Crystal & Space group & Case & Functional & Remark & Basal-plane ρ$_{e}$-ph at room temperature [micro-ohm cm] & ρ$_{ph}$(300 K) along c [micro-ohm cm] & λ$_{ep}$ & Electronic mean free path at room temperature [nm] \\
\hline
magnesium lanthanum arsenide Mg$_{2}$LaAs$_{2}$ & P$\bar{3}$m1 & - & r2SCAN & - & 45.13 & 795.0 & 0.509 & 3.800 \\
ScTiNi$_{4}$Al$_{2}$ intermetallic & P4/mmm & in the ScTiCu$_{4}$Al$_{2}$ lattice & r2SCAN & - & 37.33 & 34.03 & 0.571 & 3.571 \\
titanium molybdenum silicide Ti$_{2}$MoSi & P4$_{2}$/mmc & - & r2SCAN & doubtful & 99.89 & 92.17 & 1.030 & 1.249 \\
Ti5VC6 & P-3m1 & - & r2SCAN & - & 47.65 & 48.29 & 0.558 & 5.250 \\
WNb intermetallic & P4$_{2}$/mmc & - & PBEsol & - & 50.44 & 61.16 & 0.611 & 2.495 \\
titanium gallium carbide Ti$_{2}$GaC & R$\bar{3}$m & - & r2SCAN & - & 11.77 & 41.96 & 0.232 & 10.69 \\
Ru3Ir & P-6m2 & - & r2SCAN & - & 7.603 & 9.094 & 0.432 & 7.444 \\
scandium titanium boride ScTi$_{2}$B$_{6}$ & P6/mmm & in the ScV$_{2}$B$_{6}$ lattice & r2SCAN & - & 4.684 & 5.980 & 0.188 & 27.01 \\